DFT results

formula; space group; theory; remark; result
KLaHf2O6; P4/mmm; revTPSS; -; calculated energy band gap 3.56 eV
MoSeTe; P63mc; PBE+D2; -; bulk modulus B0 58 GPa
trigonal Ga8N5P3; P3m1; MS2; doubtful: it includes the strain energy of another functional's geometry; formation enthalpy -0.20 eV per atom
Al2PAs; P3m1; GFN1-xTB (tight binding); -; V/N 21.4 A^3/atom